## InSbS3, sheet, on the lattice of InSbSe3
PBE results
computed band gap: 0.7 eV

## monoclinic silver carbonate, ε_[010] = -1.6%, uniaxial
HSE06@PBE results
computed band gap: 1.8 eV
expt.: unstrained Ag2CO3 (monoclinic, P21/m): band gap 2.5 eV

## trigonal ordered W<sub>0.5</sub>Mo<sub>0.5</sub>S<sub>1.5</sub>Se<sub>0.5</sub> (space group P3m1, trigonal), -0.75% (0001) biaxial strain
HSE06@PBE results
computed band gap: 1.2 eV

## cubic cesium calcium bromide
HSE06@PBE results
computed band gap: 5.6 eV

## cubic MoZnBa<sub>2</sub>O<sub>6</sub> (space group Fm-3m, cubic)
HSE06@PBE results
computed band gap: 4.1 eV

## orthorhombic ordered Ge<sub>0.75</sub>Si<sub>0.25</sub>O<sub>2</sub> (space group Pmm2, orthorhombic)
r²SCAN+rVV10 results
computed band gap: 3.0 eV

## beta-germanium nitride (space group P6<sub>3</sub>/m, hexagonal)
HSE06@PBE results
computed band gap: 3.6 eV

## trigonal Al<sub>2</sub>Mo<sub>3</sub>Ti<sub>3</sub>C<sub>4</sub> (space group P3m1, trigonal), P = 2.5 GPa
PBEsol results
computed band gap: 0.0 eV

## W3MoO12 (space group I4mm), -3% biaxial strain in the (001) plane
PW91 results
computed band gap: 0.2 eV

## AlN (space group Fm-3m), -3% biaxial strain in the (110) plane
HSE06 results
computed band gap: 5.4 eV
expt.: unstrained AlN (wurtzite, P63mc): band gap 5.9 eV (300 K)

## hexagonal ordered Sn<sub>0.25</sub>Ge<sub>0.75</sub> (space group P6<sub>3</sub>mc, hexagonal)
r²SCANh results
remark: doubtful: the step to a band edge, which was taken from another method's bands, may not hold here
computed band gap: 0.0 eV

## monoclinic Zr<sub>3</sub>S<sub>2</sub>Se<sub>2</sub>Te<sub>2</sub> (space group C2/m, monoclinic)
rev-vdW-DF2 results
computed band gap: 0.0 eV

## rutile iron(II) fluoride (space group P4<sub>2</sub>/mnm, tetragonal)
r²SCAN+rVV10 results
computed band gap: 1.3 eV

## cubic Li<sub>3</sub>SbO<sub>3</sub> (space group I-43m, cubic)
PBEsol results
computed band gap: 2.8 eV

## WO3 (space group P4/nmm), -3% biaxial strain in the (110) plane
TPSS results
computed band gap: 0.6 eV
expt.: unstrained WO3 (phase not stated): band gap 2.8 eV (orthorhombic)

## monoclinic Ge<sub>2</sub>BiSb<sub>3</sub>Te<sub>8</sub> (space group Cm, monoclinic), P = 1 GPa
PBE results
computed band gap: 0.0 eV